First-principles data

We ran PBEsol on TiWSi₂ in Imm2 (+0.5% uniaxial strain along [001]) and found that its volume is 14.5 Å³/atom.

When Cu₂AsCl in P3m1 is calculated with revPBE, the density of states within about 0.2 eV of the Fermi level is 0.377 states/eV per atom and the mean Fermi velocity is 4.937 10⁵ m/s.

We ran PBEsol on MgZnO2 in P4mm (-0.75% uniaxial strain along [001]) and found that its volume is 9.5 Å³/atom.

When Heusler Pd₂LiGe in Fm3̄m is calculated with r2SCAN, the volume is 13.7 Å³/atom.